DFT results

| compound | space group | experimental value | method | remark | heat of formation [eV/atom] |
|---|---|---|---|---|---|
| MgO4S | I-4 | MgO4S (orthorhombic): formation enthalpy = -1284.9 kJ/mol (298 K) | WC | - | -2.00 |
| InGaPSb | Pmm2 | - | SG4 | - | -0.07 |
| CuScTe2 | R3m | - | HSE | - | -0.78 |
| BiCdGeP | I212121 | - | PET-OMat-S (machine-learned potential) | - | 0.09 |
| MgSe4Te2Zn5 | Cm | - | GGA-PBEsol | - | -0.62 |
| AuWZr2 | Fm-3m | - | WC | doubtful: it includes the strain energy of another functional's geometry | -0.18 |
| Ga2AlP2As | P3m1 | - | r²SCAN | - | -0.55 |
| BrCl3CsOP | P1 | - | GGA-PBEsol | - | -1.26 |
| Ir2NiSi6 | P-3m1 | - | LDA | - | -0.52 |
| GaNb2Sb2Sn | P-4m2 | - | mBEEF | - | -0.32 |
| Sn3Zn3Te5Se | Cm | - | SCAN | doubtful: it includes the strain energy of another functional's geometry | -0.29 |
| Al5Ni4Ta | P4/mmm | - | mBEEF | doubtful: it includes the strain energy of another functional's geometry | -0.68 |
| half-Heusler MgPtSn | - | - | RPA@r2SCAN | - | -0.69 |
| RbErTe2 | R-3m | - | GGA-PBEsol | - | -1.32 |
| Mg2PbSnTe4 | Pmm2 | - | GGA-PBEsol | - | -0.55 |
| BeSe2TeZn2 | P3m1 | - | BEEF-vdW | - | -0.61 |
| Cs3I2N6Rb | P4 | - | r²SCAN | - | -0.76 |
| Mg3S4Se2Zn3 | P3m1 | - | PET-MAD-S 1.6 (machine-learned potential) | - | -1.29 |
| AlBrS | P3m1 | - | RPA@r2SCAN | - | -1.42 |
| InPtSc | P-62m | - | BEEF-vdW | - | -0.85 |
| As2Cu2EuSr | P-3m1 | - | r²SCAN | - | -0.97 |
| Al3Cu2Mg | P4/mmm | - | HSE | doubtful: it includes the strain energy of another functional's geometry | -0.11 |
| SrMg2PtGa | I4mm | - | MS2 | - | -0.50 |
| N3NbTa2 | P-62c | - | r²SCAN | - | -1.35 |
| InGaAlP3 | C2221 | - | GGA-PBEsol | - | -0.39 |
| AlLiS2 | P-3m1 | - | PET-MAD-S 1.6 (machine-learned potential) | - | -1.44 |
| Zn6SeSTe4 | I222 | - | PET-OMAD-S (machine-learned potential) | - | -0.35 |
| BClN2Sr2 | R-3m | - | revTPSS | - | -1.50 |
| AlLiO4Zn2 | I-42m | - | MACE-MPA-0 (machine-learned potential) | - | -2.21 |
| Mg2ZnTe3 | P63/mcm | - | SCAN | - | -0.73 |
| Cu2InN | R-3m | - | RPA@r2SCAN | - | 0.57 |
| Mg2O4Ti | P-3m1 | Mg2O4Ti (Fd-3m): formation enthalpy = -2164 kJ/mol (298 K) | MACE-MPA-0 (machine-learned potential) | - | -2.94 |